Calculated properties

1. Ca6P2N (P2_1/c, No. 14): r²SCAN+rVV10 volume dependence of the magnetic moment, ∂ln m/∂ln V -0.16, bulk modulus under hydrostatic loading 41.4 GPa
2. C10H16F6N10O2Si (P-1): r²SCAN+rVV10 mean Bader basin volume V_Bader of Si 2.3 Å^3, mean Bader basin volume V_Bader of C 7.3 Å^3, mean Bader basin volume V_Bader of O 19.5 Å^3, mean Bader basin volume V_Bader of N 15.0 Å^3, mean Bader basin volume V_Bader of H 2.9 Å^3, mean Bader basin volume V_Bader of F 14.5 Å^3
3. Ti5VRu6 (Immm, No. 71), 99Ru Mössbauer spectrum: DFT (r2SCAN) average isomer shift relative to Ru metal 0.04 mm/s
4. Al4SnS7 (Pmn2_1, No. 31): DFT (r2SCAN) incompressibility 25 GPa
5. K4BiSc3O8 (R-3m): DFT (r2SCAN) formation energy relative to the convex hull 62 meV/atom, E_coh 5.11 eV atom⁻¹, mass per unit volume 4.46 g/cm³, DFT+SOC formation energy -2.551 eV atom⁻¹
6. La2MnCuAs2O2 (P-4m2, No. 115): DFT (r2SCAN) imaginary part of the interband dielectric function at 0.5 eV 7.0, imaginary part of the interband dielectric function at 0.75 eV 7.5, imaginary part of the interband dielectric function at 1 eV 0.90, imaginary part of the interband dielectric function at 1.25 eV 0.33, imaginary part of the interband dielectric function at 1.5 eV 0.39, imaginary part of the interband dielectric function at 2 eV 2.3
7. Bi6O5F8 (P1, No. 1): DFT (r2SCAN) atomic volume 14.9 Å3/atom
8. Cs3(HSeO4)(SeO4) (P2_1/m, No. 11): DFT (r2SCAN) computed E_g^dir 4.60 eV
9. Sr14Sn3P12 (R3, No. 146): r²SCAN+rVV10 elastic tensor component C15 0.8 GPa
10. Y5CoAg2 (Pbam): DFT (r2SCAN) average partial charge on yttrium by Bader partitioning 1.36 e, average partial charge on cobalt by Bader partitioning -2.55 e, average partial charge on silver by Bader partitioning -2.13 e
11. Ba2TaO3N (Immm, No. 71): DFT (r2SCAN) m_h* (∥ b) 0.16 m0, hole eff. mass (a direction) 1.2 m0, effective hole mass along the crystallographic c axis 48 m0
12. Tl3Sc3USe8 (R-3m): r²SCAN+rVV10 formation energy relative to the convex hull 15 meV/atom, E_coh 4.61 eV atom⁻¹, mass per unit volume 6.44 g/cm³, DFT+SOC formation energy -1.425 eV atom⁻¹
13. NiCoCrO4 (P41): r²SCAN+U shifted to the HSE06 gap optical absorption edge at 1 μm⁻¹ (direct transitions only) 3.28 eV, computed offset of the absorption onset above the band gap 0.12 eV, optical absorption edge at 10 μm⁻¹ (direct transitions only) 3.67 eV, direct absorption coefficient at 589 nm 0.00 per μm, theoretical maximum power conversion efficiency of a 0.5 μm thick solar cell from direct absorption 2.3 %
14. Ti2FeIr (P4/mmm, No. 123): DFT (r2SCAN) saturation magnetic polarisation J_s 0.17 T, Fermi-level spin polarization 45 %
15. tuite (Ca3(PO4)2): DFT (r2SCAN) hole effective mass in the ab plane 4.2 m0, effective hole mass along the crystallographic c axis 2.5 m0
16. Y3Ni2Rh4 (P-1, No. 2): DFT (r2SCAN) average partial charge on yttrium by Bader partitioning 1.60 e, average partial charge on nickel by Bader partitioning -0.44 e, average partial charge on rhodium by Bader partitioning -0.98 e
17. Fr2MnCl6 (Fm-3m, No. 225): r²SCAN+U+rVV10 formation energy per atom -1.67 eV atom⁻¹
18. Ta3WMo2 (P4/mmm, No. 123): DFT (r2SCAN) imaginary part of the interband dielectric function at 3 eV 18, imaginary part of the interband dielectric function at 5 eV 19
19. LiURuO6 (P-31c, No. 163): DFT (r2SCAN) V_zz at the Li nucleus -0.05 ×10²¹ V/m², quadrupole asymmetry parameter for lithium 0.00, Li quadrupolar coupling constant C_Q (absolute value) 0.048 MHz, position of the highest-frequency peak in the lithium NQR spectrum 0.024 MHz, V_zz at the Ru nucleus -0.87 ×10²¹ V/m², quadrupole asymmetry parameter for ruthenium 0.00
20. SrNi2TeO6 (R3): r²SCAN+U shifted to the HSE06 gap n_o(589 nm) 2.03, n (E ∥ c, λ = 589 nm) 2.00
21. BaAgInSn2 (I4mm, No. 107): DFT (r2SCAN) mean Bader basin volume V_Bader of Ba 29.1 Å^3, mean Bader basin volume V_Bader of Ag 25.3 Å^3, mean Bader basin volume V_Bader of In 28.2 Å^3, mean Bader basin volume V_Bader of Sn 30.5 Å^3
22. Ba5CaTe6 (C2/m, No. 12): r²SCAN+rVV10 valence-band separation E_v1 − E_v2 0.00 eV
23. Hf2ON2 (P2_1/m, No. 11): DFT (r2SCAN) G 94.7 GPa, Young modulus 242 GPa, Poisson's ratio (μ) 0.28, mass per unit volume 10.7 g/cm³, bulk modulus under hydrostatic loading 172 GPa, universal anisotropy 1.2
24. KEuVO4 (Cmcm, No. 63): DFT (r2SCAN) formation energy per atom -2.83 eV atom⁻¹